First-principles data

r2SCAN predicts that an O atom (bonded to 3 In and 1 Ga; 3.48 Å from the defect) at an O vacancy (charge 0; the missing O was bonded to 1 In, 1 Ga and 1 Zn; nearest metals Zn at 1.7 Å, Ga at 1.7 Å, In at 2.5 Å, Ga at 2.6 Å and In at 2.9 Å) in amorphous InGaZnO₄ (remark: such values missed their lab check; a learned potential made the glass; includes a lasting rearrangement of the glass; the sign means little, as η is near 1) has a ¹⁷O C_Q of -2.40 MHz and an electric-field-gradient (EFG) asymmetry η of 0.92.